| Compound | Case | Method | Minimum P-N bond distance at the defect site [angstrom] | Average C–N bond length over 3 bonds to the defect C [angstrom] |
|---|---|---|---|---|
| beta-Si3N4 | carbon atom occupying a silicon lattice site complexed with a phosphorus atom occupying a silicon lattice site, C1 geometry, q = -1 | HSE06 at r2SCAN's lattice | 1.536 | 1.510 |